First-principles data

trigonal TiS₂ (titanium disulfide) (No. 164), free-standing 2D crystal, 5 layers by PBE+D3(BJ) => cleavage energy E_cl 0.57 J/m^2
monoclinic ThTe₃ (thorium tritelluride) (No. 11), free-standing 2D crystal, 1 layer by r2SCAN+D3(BJ) => cleavage energy E_cl 0.30 J/m^2
orthorhombic MoSSe (No. 62), free-standing 2D crystal, 2 layers by rVV10 => cleavage energy E_cl 0.46 J/m^2
2H β-gallium selenide, free-standing 2D crystal, 1 layer by PBE+D3(BJ) => cleavage energy E_cl 0.30 J/m^2
1T-TaS2 (P-3m1), sheet, 2 layers by PBE+D3(BJ) => cleavage energy E_cl 0.61 J/m^2
SnP2S6 (R3), sheet, 1 layer by PBE+D3(BJ) => cleavage energy E_cl 0.29 J/m^2
orthorhombic tungsten molybdenum selenide WMoSe₄ (No. 59), free-standing 2D crystal, 1 layer by LDA => cleavage energy E_cl 0.30 J/m^2
rhombohedral GeIn₂Te₄ (No. 166), free-standing 2D crystal, 2 layers by r2SCAN+rVV10 => cleavage energy E_cl 0.29 J/m^2
rhombohedral C (carbon) (No. 166), free-standing 2D crystal, 4 layers by optB86b-vdW => cleavage energy E_cl 0.44 J/m^2
TiSnSe2Te2 (Pm), sheet, 2 layers by r2SCAN+D3(BJ) => cleavage energy E_cl 0.33 J/m^2
monoclinic niobium tungsten molybdenum sulfide Nb₂W₂MoS₁₀ (No. 8), free-standing 2D crystal, 1 layer by r2SCAN+D3(BJ) => cleavage energy E_cl 0.48 J/m^2
monoclinic BiSb₃Se₃Te₃ (No. 8), free-standing 2D crystal, 1 layer by PBE+D3 => cleavage energy E_cl 0.38 J/m^2
monoclinic In₈Se₅S₃ (No. 8), free-standing 2D crystal, 1 layer by PBE+D3(BJ) => cleavage energy E_cl 0.30 J/m^2
CdCl2 (R-3m), sheet, 2 layers by PBEsol+D3 => cleavage energy E_cl 0.30 J/m^2
hexagonal TaSe₂ (tantalum diselenide) (No. 194), free-standing 2D crystal, 1 layer by r2SCAN+D3(BJ)-ATM+SOC (remark: doubtful: it includes the strain energy of another functional's geometry) => cleavage energy E_cl 0.31 J/m^2
monoclinic Pt₄Se₇Te (No. 8), free-standing 2D crystal, 2 layers by PBE+D3(BJ) => cleavage energy E_cl 0.76 J/m^2